Calculated properties

Compound; Space group; Case; Theory; Remark; Result
In3P2As; P63mc; (10-10) surface, 7.3 Å film; r2SCAN; -; surface energy per unit area 0.56 J m⁻²
La2Rh; R-3m; -; PBEsol; doubtful: it relaxed to a cell whose proportions differ from the given one's by over 8%; mean atomic volume 29.4 Å3/atom
TaV2W3; P4/mmm; -; r2SCAN; -; "lattice parameter a 3.123 Å; unit cell dimension c 9.376 Å"
Ga4AlAs4Sb; R3m; neutral Al-on-Ga antisite (site 4 of 4), 30-atom cell; LDA; -; calculated energy gap between occupied and unoccupied states 0.000 eV
Bi3InSe6; Cmc2_1; -; r2SCAN+D3(BJ)-ATM; -; ΔE_f -0.43 eV per atom
tantalum nitride (TaN); P-62m; point defect Ag_Ta (3-fold site), 1 of 18 replaced; LDA; doubtful: it includes the strain energy of another functional's geometry; ΔE_sub 4.93 eV
SrN6; Fddd; neutral N vacancy (3-fold site), 56-atom cell; vdW-DF-cx; -; "net magnetic moment of the simulation cell (spin only) 1 Bohr magnetons; maximum spin magnetic moment on a single atom 0.428 Bohr magnetons"
Li2CaGe; Fm-3m; -; LDA; -; density of states N(E) averaged over approximately E_F ± 0.2 eV 0.051 states/eV per atom